First-principles data

[HISS] interstitial O near the interface of amorphous HfO2 on amorphous In2O3, 2.9 Å into the amorphous In2O3 from interface 2, bonded to 1 Hf + 2 In at charge +1, bonded to 4 In at charge -2 (remark: one site in one model; one charge is only metastable; the glass itself may hold the carrier; the defect moves or rebonds away from this site; its depth differs with its charge; the same calculation in HSE06 missed its lab check): transition level above valence band of amorphous In2O3 (0/-1) = 3.39 eV